Simulation summary

[rev-vdW-DF2] surface reaction CCHCH2CCCHCHC_ads → CCH2CHC_ads + CCHCHC_ads on Rh(211) with an O precoverage of 5.6 × 10¹⁴ atoms/cm², cell cross-section 1.07 nm^2 (remark: this method missed its lab check on clean surfaces' barriers; the surface itself rearranges; the layer rearranges into a higher form than its reference, and a lower one may exist; the barrier may be too high, as the path starts above the reactants' lowest state; the saddle has no imaginary mode on a rigid slab; the search may have missed a lower arrangement of the layer): transition-state energy relative to the adsorbed reactant = 1.53 eV